DFT results

compound  system  method  remark  log10(net TOF / s⁻¹) at 150 °C, without competing reactions  log10(net TOF / s⁻¹) at 250 °C, without competing reactions  log10(net TOF / s⁻¹) at 350 °C, without competing reactions
amorphous SiO2 with 4.1 OH per 100 Å² of surface  reaction [C2H2N3]* + Hf(NMe2)4 → NMe2* + [C2H2N3]Hf(NMe2)3 (Hf(NMe2)4 = tetrakis(dimethylamido)hafnium) at a full inhibitor layer of 1,2,4-triazole (bound by triazole + OH* → C2H2N3* + H2O; 3.4 per nm²), less one molecule per cell,, 1.45 nm² supercell, gas pressure 10 Pa  transition-state theory on r²SCAN+rVV10  not checked against measurements; one patch of a glass that a learned potential made; the slab has a lower form; with estimated vibrations  2.5  1.0  0.0